With optB88-vdW, we obtain for VMnIrRh (#47) (ε_biax = +4.5% in the (001) plane) (remark: doubtful) a density of states within about 0.2 eV of the Fermi level of 0.956 states/eV per atom, a mean Fermi velocity of 3.842 10⁵ m/s, a spin polarisation near the Fermi level of -21.67 % and a largest spin moment on one atom of 2.347 μB.

Calculations on Mn2Ir2Co2GaSi (P-4m2) (+1.5% biaxial strain in the (001) plane) with r2SCAN meta-GGA yield a density of states within about 0.2 eV of the Fermi level of 0.340 states/eV per atom, a spin polarisation near the Fermi level of 69.82 % and a largest spin moment on one atom of 3.482 μB.